crystal & case & functional & remark & result \\
\hline
unsupported 5-cation-layer Hf$_{0.5}$Zr$_{0.5}$O$_2$ (111) slab cleaved from the monoclinic P21/c phase & Hf and Zr in alternate planes, with 4 × (O added as a peroxide) on each face per 49 Å² cell & one-shot HSE06 on r²SCAN+rVV10 orbitals and geometries & not checked against measurements; the k-mesh can miss a band edge & electron affinity (from the bulk band edge, face with the higher vacuum level) 3.68 eV; electron affinity (from the bulk band edge, face with the lower vacuum level) 3.54 eV \\
a free-standing (-111) film of 4 cation layers cut from monoclinic (P21/c) ZrO2 & bare & r²SCAN+rVV10 & not checked against measurements; the k-mesh can miss a band edge & electron affinity (from the bulk band edge, mean of both faces) 3.01 eV \\
unsupported 8-cation-layer HfO$_2$ (001) slab cleaved from the monoclinic P21/c phase & in-plane lattice relaxed, with areas as cut, bare & one-shot HSE06 on r²SCAN+rVV10 orbitals and geometries & not checked against measurements; the k-mesh can miss a band edge & electron affinity (from the bulk band edge, mean of both faces) 2.91 eV \\